First-principles data

When RhCl(CO)2* → Rh(CO)2* + Cl* on Si-terminated RhSi(011) (MnP type, b < a < c) with 12.6 H nm⁻² preadsorbed (surface cell area 1.58 nm²) is calculated with rev-vdW-DF2 (remark: the layer rearranges into a higher form than its reference, and a lower one may exist), the breaking Rh-Cl bond distance at the TS is 3.03 angstrom, the TS imaginary mode frequency with a frozen slab (absolute value) is 74 cm-1, the total net Bader charge of the adsorbed species in the TS geometry is -0.97 e and the ΔZPE‡ (forward) is -0.03 eV.